{"compound": "monoclinic ZrO₂", "space_group": "P2₁/c", "system": "vacancy–Si complex (V_O–Si_Zr), charge -1, spin 1/2, on the O site with 3 Zr at a mean 2.09 Å, about C1 symmetry, nucleus: Zr with 7 O at 2.04 to 2.29 Å, 3.41 Å from the atom with the most spin", "method": "DD-PBE0 on HSE06 geometries", "e²qQ/h (⁹¹Zr) [MHz]": -21.2, "Voronoi spin population of the atom [electrons]": 0.012}
{"compound": "HfZrO4", "space_group": "Pc", "system": "W on Hf's site next to a vacancy of O, polar orthorhombic phase, Hf and Zr in alternate (001) planes, charge 0, spin 1, on the O site with 2 Hf and 2 Zr at a mean 2.19 Å, about C1 symmetry, nucleus: Zr with 6 O at 2.04 to 2.36 Å, 3.3 Å from the atom with the most spin", "method": "r2SCAN on HSE06 geometries", "remark": "not checked against measurements", "e²qQ/h (⁹¹Zr) [MHz]": -24.9}